Calculations on Tl2Te5 (thallium telluride) (I4/m) with PBE yield a formation enthalpy of -0.04 eV atom⁻¹.
Calculations on In2STe2 (R3m) with PET-MAD-S 1.6 (machine-learned potential) (remark: doubtful: it includes the strain energy of another functional's geometry) yield a formation enthalpy of -0.45 eV atom⁻¹.
With PBE, we obtain for SrPbP (P-6m2) a formation enthalpy of -0.45 eV atom⁻¹.
Calculations on BaPbSn2O6 (barium lead tin oxide) (P4/mmm) with PBE yield an electron effective mass m* of 0.20 m_e.
With SevenNet-0 (machine-learned potential), we obtain for the Ti-Ta-W compound TiTaW2 (P4/mmm) a c44 of 31.48 GPa, an isotropic Poisson ratio (VRH) of 0.417, a polycrystalline longitudinal sound velocity of 4.154 km/s, a shear sound speed (polycrystalline) of 1.566 km/s and a Debye temperature Θ_D from the average sound velocity of 207.7 K.
Calculations on HfTaTi2Si4 (Pmm2) (at 3 GPa) with PBE yield a cell volume per atom of 15.4 Å3/atom.
Calculations on Al3B5P8 (P3m1) with r2SCAN yield a density of states N(E) averaged over approximately E_F ± 0.4 eV of 0.188 states/eV per atom.
With PBEsol, we obtain for RbAuSe (rubidium gold selenide) (Cmcm) (biaxially strained by +4.5% in the (001) plane, cell otherwise fixed) a strain energy of 10.82 meV atom⁻¹ and an average of the two in-plane principal stresses (tension taken as positive) of 1.031 GPa.
Calculations on ordered Mg0.5Zn0.5F2 (Cmmm) (+1.6% [010] uniaxial strain) with LDA (remark: without LO-TO splitting) yield a top zone-centre optical mode of 527 cm-1.
In the lab, unstrained Fe (Im-3m) shows a saturation moment per atom of 2.22 μB (bulk). With WC, we obtain for bcc Fe (Im-3m) ((111)-plane biaxial strain: +4.5%) a net magnetic moment μ of 2.19 μ_B/atom.
Calculations on Zr4CN3 (Pm-3m) with PBE yield a density of states N(E) averaged over approximately E_F ± 0.2 eV of 0.299 states/eV per atom.
With PBE0, we obtain for Na4HgAs2 (R-3m) (on the lattice of Na4HgP2) a computed minimum direct energy gap of 2.269 eV.